## Ni₂HgSe₃ (space group P3̄m1), at the lattice parameters of Pt₂HgSe₃
DFT-PBE results
electronic DOS in a window of about ±0.4 eV centered on the Fermi energy: 0.362 states/eV per atom

## ScB₂N₃ (space group P6₃/mmc), at the lattice parameters of AlB₂N₃
rev-vdW-DF2 results
electronic DOS in a window of about ±0.4 eV centered on the Fermi energy: 0.236 states/eV per atom